First-principles data

According to PBE0-D3(BJ), the gas-phase reaction Mn(MeCp)2 → Mn(MeCp) + MeCp (remark: a ground state's spin is unsure) has a r_min(Mn–C), leaving ligand, reactant of 2.069 angstrom, a longest Mn-C bond length to the leaving ligand in the reactant of 2.167 angstrom, a sum of Wiberg-Mayer bond orders to the leaving ligand of 1.44, a Bader fragment charge of the leaving ligand before dissociation of -0.47 e and an electronic dissociation energy to frozen fragments of 359 kJ/mol.